Calculated properties

formula	space group	method	result
monoclinic strontium lanthanum gallium sulfide (SrLaGaS4)	P2_1/m	r2SCAN+rVV10	electron occupation of the 5d subshell per lanthanum atom 1.7; electron occupation of the 4f subshell per lanthanum atom 0.2; occupied La 4f band center relative to the valence band maximum -1.64 eV; electron occupation of the 4s subshell per gallium atom 0.9; occupied Ga 4s band center relative to the valence band maximum -8.15 eV; electron occupation of the 4p subshell per gallium atom 1.8
monoclinic ordered Sr0.5Ca0.5PbBr4	P2/m	r2SCAN+rVV10	electron occupation of the 6s subshell per lead atom 2.0; occupied Pb 6s band center relative to the valence band maximum -6.32 eV; electron occupation of the 6p subshell per lead atom 1.3; electron occupation of the 4p subshell per bromine atom 5.6; occupied Br 4p band center relative to the valence band maximum -1.58 eV
rhombohedral MnO8PbSe2	R32	r2SCAN+U	electron occupation of the 6s subshell per lead atom 2.0; occupied Pb 6s band center relative to the valence band maximum -6.26 eV; electron occupation of the 6p subshell per lead atom 0.8; occupied Pb 6p band center relative to the valence band maximum -3.54 eV; electron occupation of the 3d subshell per manganese atom 5.1; occupied Mn 3d band center relative to the valence band maximum -1.84 eV
orthorhombic V-Mo-Rh compound VMo2Rh3	Cmmm	r2SCAN	electron occupation of the 3d subshell per vanadium atom 3.8; DOS-weighted average of E − E_F over occupied V 3d states -1.86 eV; electron occupation of the 4d subshell per molybdenum atom 5.2; DOS-weighted average of E − E_F over occupied Mo 4d states -2.78 eV; electron occupation of the 4d subshell per rhodium atom 8.2; DOS-weighted average of E − E_F over occupied Rh 4d states -3.18 eV
rhombohedral rubidium zinc beryllium fluoride (Rb2Zn3BeF12)	R-3m	r2SCAN	electron occupation of the 4p subshell per rubidium atom 6.0; DOS-weighted average of E − E_F over occupied Rb 4p states -7.60 eV; electron occupation of the 3d subshell per zinc atom 9.7; DOS-weighted average of E − E_F over occupied Zn 3d states -4.16 eV; electron occupation of the 2p subshell per fluorine atom 5.7; DOS-weighted average of E − E_F over occupied F 2p states -2.33 eV
monoclinic yttrium nickel germanide (Y3Ni7Ge4)	C2/m	r2SCAN	electron occupation of the 4d subshell per yttrium atom 2.3; DOS-weighted average of E − E_F over occupied Y 4d states -2.89 eV; electron occupation of the 3d subshell per nickel atom 8.9; DOS-weighted average of E − E_F over occupied Ni 3d states -1.92 eV; electron occupation of the 4s subshell per germanium atom 1.4; DOS-weighted average of E − E_F over occupied Ge 4s states -9.34 eV
monoclinic CuO6SrTe2	C2/c	r2SCAN+U	electron occupation of the 2p subshell per oxygen atom 5.1; occupied O 2p band center relative to the valence band maximum -2.41 eV
orthorhombic O11P2W2	Pnnm	r2SCAN	electron occupation of the 5d subshell per tungsten atom 3.1; occupied W 5d band center relative to the valence band maximum -4.26 eV; electron occupation of the 3p subshell per phosphorus atom 1.0; occupied P 3p band center relative to the valence band maximum -5.34 eV; electron occupation of the 2p subshell per oxygen atom 4.9; occupied O 2p band center relative to the valence band maximum -2.81 eV